1. ScAl5N6 [P-4m2, tetragonal]: evGW@r²SCAN theoretical energy band gap 4.55 eV
2. SrCo2As2 [I4/mmm, tetragonal]: HSE06 (remark: doubtful: it relaxed to a cell whose proportions differ from the given one's by over 8%) theoretical energy band gap 0.00 eV
3. MgPt2Al [I4/mmm, tetragonal]: SCAN+rVV10 theoretical energy band gap 0.00 eV
4. MgCd2Zn3S6 [P3m1, trigonal]: mBJ theoretical energy band gap 3.03 eV
5. YRu2In2C [P4/mmm, tetragonal]: optPBE-vdW theoretical energy band gap 0.00 eV
6. Au3Si [I4/mcm]: MS-PBEl theoretical energy band gap 0.00 eV
7. WC [P21/m, monoclinic]: LDA (VWN) theoretical energy band gap 0.00 eV [observed: WC (P-6m2): band gap = 0 eV (a metal, no gap)]
8. Cd2ZnO3 [Cc, monoclinic]: r²SCAN50 theoretical energy band gap 4.38 eV
9. TaZn2 [I4/mmm]: r²SCAN+SOC theoretical energy band gap 0.00 eV
10. Ba8ZnCd3 [C2/m]: PBEsol theoretical energy band gap 0.00 eV
11. cassiterite (SnO2), +1.2% uniaxial strain along [001]: mBEEF theoretical energy band gap 1.58 eV [observed: unstrained SnO2 (tetragonal, P42/mnm): band gap = 3.6 eV]
12. ordered Cs0.75Rb0.25AsH [P1, triclinic], at 3 GPa: DD-RSH-CAM+SOC theoretical energy band gap 1.59 eV